Crystal, Symmetry, Method, Result
La5Ag4Zn, P4/mmm, r²SCAN, colour CIELAB (L*) 79; colour CIELAB (a*) -4; colour CIELAB (b*) 5; colour CIELAB (C*) 6
AtBr5K2, P-1, r2SCAN+rVV10, distance to the next valence band 0.13 eV
LiInCr4S8, F-43m, r2SCAN with spin–orbit coupling, spin magnetisation 0.53 T
LaPd2Pt, P4/mmm, r²SCAN, daylight through a 10 nm film 19 %; width of hyperbolic range 0.00 eV; mean interband ε2 from 800 to 2500 nm 0.77
Br5MgRb3, I4/mcm, r2SCAN+rVV10, "electrons per atom (filled shells, Rb 4p) 6.0; band centre from the valence band top (filled shells, Rb 4p) -9.45 eV; electrons per atom (filled shells, Br 4p) 5.8; band centre from the valence band top (filled shells, Br 4p) -1.43 eV"
B4TbW, Pbam, r²SCAN, mean Bader charge (Tb) 1.65 e; mean Bader charge (W) 0.81 e; mean Bader charge (B) -0.61 e
C5H11KO8S, P21, r2SCAN+rVV10, mean Bader charge (K) 0.89 e; mean Bader charge (H) 0.31 e; mean Bader charge (C) 0.51 e; mean Bader charge (O) -1.27 e; mean Bader charge (S) 3.33 e
Ga2Pd3, I4/mmm, r²SCAN, states at the Fermi level per eV per atom of its element (Pd 4d) 0.23; states at the Fermi level per eV per atom of its element (Ga 4s) 0.069; states at the Fermi level per eV per atom of its element (Ga 4p) 0.28
HfZn4Zr5, P4/mmm, r²SCAN, colour CIELAB (L*) 79; colour CIELAB (a*) 0.00; colour CIELAB (b*) 1; colour CIELAB (C*) 1
C4H5N5O2, P21/c, HSE06, calculated band gap 5.2 eV
Ce2Rh15Si7, Pm-3m, r²SCAN, bulk modulus 222 GPa
B2Fe5MnTa2, P4/mbm, r²SCAN, net magnetic moment 0.0 μB/atom
In3Ir2, P-3m1, r²SCAN, reflectance (450 nm) 37 %; reflectance (550 nm) 47 %; reflectance (633 nm) 49 %; reflectance (650 nm) 51 %
Zr2AuC, Cmcm, r²SCAN, unscreened plasma energy of free electrons 3.34 eV; least unscreened plasma energy over polarisations 2.90 eV; lowest plasmon 15.23 eV; sunlight absorbed by an opaque piece 48 %; daylight through a 10 nm film 29 %; width of hyperbolic range 0.00 eV
Ce3PuRb4S8, R-3m, r2SCAN+rVV10, energy above hull 0.0 meV/atom; cohesive energy 4.88 eV/atom; density 4.47 g/cm³; formation energy with spin-orbit coupling -2.073 eV/atom
Al2Ca3N4, Pnnm, r2SCAN shifted to the HSE06 gap, refractive index at 589 nm (along a) 2.34; refractive index at 589 nm (along b) 2.26; refractive index at 589 nm (along c) 2.24
I6InRb5, C2/m, r2SCAN+rVV10, calculated least direct gap 3.69 eV; calculated band gap with spin-orbit coupling 3.60 eV
AgPdZn6, P-6m2, r²SCAN, unscreened plasma energy of free electrons 8.49 eV; least unscreened plasma energy over polarisations 8.24 eV; lowest plasmon 12.34 eV; plasmonic quality −ε1/ε2 at 633 nm 2.0; sunlight absorbed by an opaque piece 22 %; daylight through a 10 nm film 43 %
AgMnZn4, P4/mmm, r²SCAN, plasma frequency 6.44 eV; rms Fermi velocity 8.40 ×10⁵ m/s; resistivity times mean free path 11.4 ×10⁻¹⁶ Ω m²; lowest plasma frequency 6.12 eV; highest plasma frequency 6.59 eV; resistivity times mean free path along best axis 10.7 ×10⁻¹⁶ Ω m²
Ge2Pd2Y, I4/mmm, r²SCAN, permittivity at 633 nm (ε1) -4.0; permittivity at 633 nm (ε2) 10
Pt2SiSr, P6222, r²SCAN, mean Bader basin volume (Sr) 17.9 Å³; mean Bader basin volume (Pt) 25.6 Å³; mean Bader basin volume (Si) 12.1 Å³
Ag5Pd6S, Immm, r²SCAN, plasma frequency 3.25 eV; rms Fermi velocity 4.36 ×10⁵ m/s; resistivity times mean free path 21.2 ×10⁻¹⁶ Ω m²; lowest plasma frequency 2.99 eV; highest plasma frequency 3.59 eV; resistivity times mean free path along best axis 18.1 ×10⁻¹⁶ Ω m²
SrRh2Cu, R3m, r²SCAN, magnetisation 0.14 T; spin polarisation at Fermi level -50 %
Br6NaRbU, P-31c, r2SCAN+U shifted to the HSE06 gap, onset of direct absorption at 1 per μm 4.02 eV; calculated onset above band gap 0.85 eV; onset of direct absorption at 10 per μm 4.08 eV; direct absorption at 589 nm 0.00 per μm; efficiency of an ideal solar cell 0.5 μm thick by direct absorption 0.5 %